Simulation summary

antimony-doped cubic SrTiO3 (space group Pm-3m), 3.7% Ti-site substitution, 6.2×10²⁰ cm⁻³ (periodically repeated neutral dopants, lattice constants fixed at the undoped r2SCAN values, no SOC) was studied in r2SCAN (remark: the same calculation in HSE06 missed its lab check; forms that distort the whole host were lower), where its Fermi energy referenced to the VBM equals 2.496 eV, its m*_e,opt equals 0.729 m_0 and its unscreened plasma frequency equals 1.08 eV.